Simulation summary

Task: estimate the ωB97M-V//ωB97X-D3(BJ) result for the reactant complex of the gas-phase ligand exchange Cu(acac)2 + SiH2Cl2 → Cu(acac)Cl + SiH2ClOC(CH3)(CHC(CH3)(O)) (doublet; acac: acetylacetonate) (remark: not checked against measurements).
Answer: enthalpy at 298 K relative to the separated reactants -26.8 kJ/mol

Task: estimate the transition-state theory on optB88-vdW//r²SCAN+rVV10 result for bis(cyclopentadienyl)ruthenium adsorbed on a full inhibitor layer of butylphosphonic acid (bound by BuPO3H2 → PC4H10O3* + ½ H2; 5.7 per nm²), less one molecule per cell, on Ru(0001) (clean surface) (1.57 nm² supercell, gas pressure 10 Pa) (remark: not checked against measurements; the reference layer relaxed to a lower form; with estimated vibrations).
Answer: log10 of the equilibrium fractional coverage by the intact molecule, ignoring reactions (250 °C) -6.9

Q: What does ωB97M-V/SMD//B3LYP-D4 with 12 explicit outer waters give for [Cu(HSO₄)(H₂O)₃] dissolved in water (seesaw, singlet, ligand bound by 1 sulfuryl O, protonated at sulfuryl O; ligand, in any protonation state: sulfate) (remark: a species often fell apart among outer waters)?
A: The total intrinsic atomic orbital charge on the outer waters is 0.19 e.

Q: What does r2SCAN give for an O atom (bonded to 1 In and 2 Ga; 2.63 Å from the defect) at an O vacancy holding one H (charge +1; as H on metal; the missing O was bonded to 2 In and 2 Ga; nearest metals Ga at 1.9 Å, In at 2.2 Å, Ga at 2.6 Å, In at 2.8 Å and In at 3.5 Å) in a-InGaZnO₄ (cooling rate 270 K/ps) (remark: such values missed their lab check; a learned potential made the glass)?
A: The quadrupole coupling C_Q of ¹⁷O is 4.73 MHz and the field-gradient asymmetry η is 0.40.